Calculated properties

We ran HSE06 hybrid DFT on the point defect Hᵢ in GaAl₄Sb₅ (gallium aluminum antimonide) (No. 44) and found that its charge-state transition level (+/-) referenced to the VBM is 0.68 eV and its charge-state transition level (+/-) under the CBM is 0.92 eV.
We ran HSE06 hybrid DFT on the Ca₆Te₅Se(010) surface (No. 12) (terminated by Ca₂Te₂ over Ca₂TeSe, from the bulk band edges) and found that its ionization potential (IP) is 5.23 eV.
We ran r2SCAN meta-GGA on the Cr3Si-type Mo₃Sn(111) surface (terminated by a half-occupied layer of Mo over Sn) and found that its azimuthally averaged tensile surface stress is 3.0 N/m.
We ran HSE06 hybrid DFT on the Zn₃TeS₂(101) surface (No. 9) (terminated by Zn over ZnTeS₂, from the bulk band edges) and found that its ionization potential (IP) is 6.11 eV.
We ran r2SCAN meta-GGA on silver dissolved at low concentration in Sc₅Si₃ (scandium silicide) (No. 193) (remark: it replaces Si; with a chemical potential of -2.16 eV for the replaced atom) and found that its E_sol relative to the pure solute element is -0.08 eV.
We ran r2SCAN meta-GGA on the ferroelectric KH₂PO₄(100) surface (terminated by O over HO, from the bulk band edges) and found that its electron affinity χ is 1.50 eV.
When V_Hf-mediated In_Hf diffusion in monoclinic HfO₂ (charge state -5) is calculated with r2SCAN meta-GGA (remark: The guest and the vacancy have formal charges of one sign, so they may repel, and be kept together only by the definition; this method missed its lab check), the ΔE_m ([0 0 1] direction) is 2.92 eV.
When the (010) surface of RbC2N7O6 (P-1) (ending in O over O and N, from the bulk band edges) is calculated with r2SCAN meta-GGA, the electron affinity χ is 4.66 eV.
When Hg vacancy in HgBeTe2 (I-42d) (in the growth that favours it most) is calculated with r2SCAN+rVV10 with HSE06 band edges, the defect formation energy ΔH_D,q (q = +4, E_F = E_V) is 2.62 eV, the defect formation energy ΔH_D,q (q = +3, E_F = E_V) is 2.09 eV, the defect formation energy ΔH_D,q (q = +2, E_F = E_V) is 1.79 eV, the defect formation energy ΔH_D,q (q = 0, E_F = E_V) is 1.63 eV and the defect formation energy ΔH_D,q (q = -2, E_F = E_V) is 2.11 eV.
We ran HSE06 hybrid DFT on the B_C–Sc_Si center in 4H-SiC (remark: B_C–Sc_Si can rearrange into a lower defect) and found that its association energy (isolated defects minus complex) for Fermi energy at mid-gap is -0.34 eV, its association energy (isolated defects minus complex) for Fermi energy at the conduction band edge is -1.16 eV and its association energy (isolated defects minus complex) for neutral defects is 1.50 eV.
We ran r2SCAN with HSE06 band edges on C on O's site in As2O5 (P41212) (site 8b at 0.02 0.76 0.67, in equilibrium with the phases into which the crystal would decompose) (remark: further charges may be stable) and found that its defect formation energy E^f for a mid-gap Fermi level is 4.67 eV.
We ran r2SCAN meta-GGA on a random solid solution of Zr₃.₇₅Sc₁.₂₅Si₃ (No. 193) and found that its ΔH_mix is 8.6 meV/atom, its regular-solution coefficient of the mixing energy is 0.073 eV per shared site, its density ρ is 5.18 g/cc and its deviation from Vegard's law, (V − V_Vegard)/V_Vegard is -0.3 %.